Crystal; Space group; System; Theory; Remark; Energy relative to the Pmm2 order [meV/atom]
In₄AsSb₃; Pc; -; HSE12; doubtful: it includes the strain energy of another functional's geometry; -0.201
AlGaS₂Te; Cc; -; PET-MAD-S 1.6 (machine-learned potential); -; -0.988
In₂GaBP₄; Aem2; -; PET-OMat-S+D3(BJ) (machine-learned potential); -; -31.97
Mg₂HgZnSeTe₃; Pm; -; r²SCAN; -; -21.87
Ta₅VRhNi; P1; P1 chemical order, 58% hetero-pairs; optPBE-vdW; doubtful: it includes the strain energy of another functional's geometry; 3.640
Zn₆SSe₂Te₃; Aem2; -; MS1; doubtful: it includes the strain energy of another functional's geometry; -0.484
AlGaSSe2; P1; -; rSCAN; doubtful: it includes the strain energy of another functional's geometry; 1.161
In₄P₂BiSb; Pm; Pm chemical order, 83% hetero-pairs; HSE; doubtful: it includes the strain energy of another functional's geometry; 2.187
MoSi₃C₄; Pmm2; ordered, space group Pm; vdW-DF2; doubtful: it includes the strain energy of another functional's geometry; -0.018
Ni₄Sn₃Sb; C2/m; -; optPBE-vdW; doubtful: it includes the strain energy of another functional's geometry; 1.540